Calculated properties

Al₄SiZn (I4₁/amd) by GGA-PBEsol → lowest Γ-point phonon frequency excluding acoustic modes (imaginary reported as negative) 107.2 cm^-1
Cs₂S₄SrZn₂ (C2/m) by GGA-PBEsol → bulk modulus B 28 GPa
InS₃Sb (Cmc2₁) by MACE-MPA-0+D3(BJ) (machine-learned potential) (remark: without LO-TO splitting) → highest-frequency Γ mode without LO–TO splitting 309 cm^-1
AsB₅N₄ (I4̄m2) by r²SCAN → computed E_gap 0.19 eV
Sr2SnS3 (C2/c) by PET-OMAD-S (machine-learned potential) → G_Hill 27.17 GPa, Hill-averaged Young's modulus 68.81 GPa, ν_VRH 0.266, polycrystalline longitudinal sound velocity 4.532 km/s, polycrystalline transverse sound velocity 2.557 km/s, Θ_D (elastic) 285.9 K
CoCrFeSi (F4̄3m) by OFR2 (remark: doubtful: it includes the strain energy of another functional's geometry) → E_form -0.22 eV/atom
AuCa₂Pd (Fm3̄m) by GGA-PBEsol → density of states N(E) averaged over approximately E_F ± 0.2 eV 0.474 states/eV per atom, Fermi-surface average of v_F 6.689 10⁵ m/s, G_Hill 25.68 GPa, Hill-averaged Young's modulus 67.39 GPa, elastic tensor component C11 87.70 GPa, elastic tensor component C12 45.76 GPa
ScPdCoGa (F-43m) by GGA-PBEsol (remark: not the ground state; without LO-TO splitting) → highest-frequency Γ mode without LO–TO splitting 262 cm^-1